DFT-PBEsol run on Si(001)-(2×1) surface terminated with hydrogen except at the reaction site, band of the umbrella of GeH3 bonded to Ge (one mode per cell) at the reacting site after the step GeH4(g) → GeH3* + H* (at the two atoms of one dimer (bare Ge and bare Ge)), A_cell = 2.4 nm² (remark: the product may have lower forms) finished: harmonic wavenumber = 732 cm-1
r2SCAN+rVV10 run on low-cristobalite SiO2(101) (single-silanol coverage: 4.9 nm⁻²), band of the skeletal bend at Zr bonded to three Cl and two O (mixed with the torsion of OH bonded to Si; Hf-O stretch of OH bonded to Hf and Zr; one mode per cell) at the reacting site after the step Hf-O-H* + ZrCl4 → Hf-O-ZrCl3* + HCl (earlier: HfCl4 binds at O-H and loses Cl as HCl, then H2O replaces the grafted group's Cl with OH, releasing HCl (three times)), A_cell = 1.6 nm² (remark: such values missed their lab check in r2SCAN+rVV10; the product may have lower forms) finished: harmonic wavenumber = 534 cm-1